Compound, Symmetry, Functional, Result
MgPtSe, F-43m, r²SCAN, enthalpy of formation -0.6 eV atom⁻¹
triclinic LiZnI5, "P1, #1", r²SCAN, D_calc 4.24 g/cm³; E_coh per atom 2.01 eV atom⁻¹
trigonal NaLi3I4, "P3m1, #156", r2SCAN+rVV10, volume per atom 33 A^3/atom
chalcopyrite-type CuPN2, -, HSE, calculated band-gap energy 3.3 eV